First-principles data

| formula | symmetry | expt. | theory | result |
|---|---|---|---|---|
| Zr3Si3N8 | R3 | - | DFT-PBE | density 4.640 g/cm³; mean distance to the nearest neighbour 1.816 Å; lattice constant a 9.293 Å; lattice constant c 6.746 Å; mean distance from the Zr site to its 4 nearest neighbours 2.104 Å |
| WC-type MoN | - | a = 2.86, c = 2.804 Å (WC type); MoN (hexagonal): density 9.2 g/cm³ (298 K) | DFT-r2SCAN | density 9.026 g/cm³; mean distance to the nearest neighbour 2.182 Å; lattice constant a 2.865 Å; lattice constant c 2.846 Å; shortest distance from Mo to another atom 2.182 Å |